compound  symmetry  method  bulk elastic modulus [GPa]
MgAg6Sb  P4/mmm  r2SCAN meta-GGA  87
Rb4CuSi2O7  P-1  r2SCAN meta-GGA  38
tetragonal Ba2TeF2  I4/mmm, tetragonal  r2SCAN+rVV10  45
Hf3Sn2S8  C2/m  r2SCAN meta-GGA  29
orthorhombic NbZnGa intermetallic  Amm2, orthorhombic  r2SCAN meta-GGA  159
B2 ScAl  Pm-3m  r2SCAN meta-GGA  82
orthorhombic calcium gallium oxide (Ca5Ga6O14)  Cmc2_1, orthorhombic  r2SCAN meta-GGA  106
Zr4BN3  Pm-3m  r2SCAN meta-GGA  234
tetragonal Ru2HfAl intermetallic  P4/mmm, tetragonal  r2SCAN meta-GGA  212
TlCuPSe3  P21/c  r2SCAN meta-GGA  23
rhombohedral LaPd2Al intermetallic  R-3m, rhombohedral  r2SCAN meta-GGA  90
monoclinic KHgSbS3  C2/c, monoclinic  r2SCAN+rVV10  22
orthorhombic HfRhCu intermetallic  Cmcm, orthorhombic  r2SCAN meta-GGA  178
CaPdIn5  P4/mmm  r2SCAN meta-GGA  57
L12 ScIr3  Pm-3m  r2SCAN meta-GGA  265
orthorhombic strontium bismuth phosphide (Sr3BiP)  Pnma, orthorhombic  r2SCAN+rVV10  35